formula & case & theory & remark & result \\
\hline
ClF$_3$ on dehydrated amorphous SiO$_2$ with strained, exposed Si and 1.4 free OH/nm² & coverage 0.69 per nm², intact & r²SCAN+rVV10 & one small patch, and a learned potential made the glass; the surface is metastable, as it has a lower form; at best metastable, as a reacted form is lower in r2SCAN+rVV10 & deformation energy of the surface 0.04 eV; energy cost of distorting the adsorbate from its free geometry to its adsorbed geometry 0.03 eV; E$_{int}$ between the deformed adsorbate and surface -0.74 eV; nonlocal dispersion component of E$_{ads}$ -0.33 eV; change in zero-point vibrational energy on adsorption 0.03 eV; highest harmonic vibrational frequency of the adsorbate 719 cm-1 \\
Hf(OMe)4 adsorbed on hydroxylated monoclinic HfO2(-111), with 2.3 terminal OH and 2.3 bridging OH per nm² & coverage 0.76 per nm², intact & r²SCAN+rVV10 & a bond of the surface opens & deformation energy of the surface 2.57 eV; energy cost of distorting the adsorbate from its free geometry to its adsorbed geometry 3.65 eV; E$_{int}$ between the deformed adsorbate and surface -10.49 eV; nonlocal dispersion component of E$_{ads}$ -0.83 eV \\